SiSn (space group C2/c); r2SCAN meta-GGA; mean bond length between the Sn site and its 4 nearest neighbours 2.778 Å
K2Hg3Sn2S8 (space group C2); DFT (PBEsol); mean bond length between the Sn site and its 4 nearest neighbours 2.409 Å
SnGe2Si3N8 (space group C2, #5); r2SCAN meta-GGA; mean bond length between the Sn site and its 4 nearest neighbours 1.984 Å
SnPbZr2O6 (space group Pmm2, #25); DFT (PBE) (remark: doubtful); mean bond length between the Sn site and its 4 nearest neighbours 2.384 Å
tin dioxide (space group C2, #5); DFT (PBE); mean bond length between the Sn site and its 4 nearest neighbours 1.970 Å
Ge11Sn (space group Cm); DFT (PBE); mean bond length between the Sn site and its 4 nearest neighbours 2.624 Å
MgSn3O4 (space group Cm); DFT (PBE); mean bond length between the Sn site and its 4 nearest neighbours 2.424 Å
SnCSi2O8 (space group C2, #5); DFT (PBE); mean bond length between the Sn site and its 4 nearest neighbours 1.974 Å
ordered Sn0.25Si0.75O2 (space group C2, #5); DFT (PBE); mean bond length between the Sn site and its 4 nearest neighbours 1.952 Å
MgSnZn2O4 (space group Cm, #8); DFT (PBEsol); mean bond length between the Sn site and its 4 nearest neighbours 2.254 Å
ordered Ge1.5Sn1.5N4 (space group Cc, #9); DFT (PBE); mean bond length between the Sn site and its 4 nearest neighbours 2.050 Å
MgCdSn2O4 (space group Pm); DFT (PBEsol); mean bond length between the Sn site and its 4 nearest neighbours 2.252 Å
MgSnO3 (space group C2/m); DFT (PBE); mean bond length between the Sn site and its 4 nearest neighbours 2.048 Å